DFT results

1. Ru (P63/mmc), random distribution of interstitial boron, c = 3.1/100 per lattice site: LDA on PBEsol geometries electronic density of states at the Fermi energy, N(EF) 0.83 states/(eV atom)
2. MoSi2 (I4/mmm), isolated [110] wire in vacuum, 0.58 nm in diameter,, 9-atom Mo3Si6 repeat unit: r2SCAN meta-GGA (remark: partly reconstructed from the ideal cut) Fermi-level density of states D(EF) after broadening (EF lying in the energy gap) 0.0111 states/(eV atom)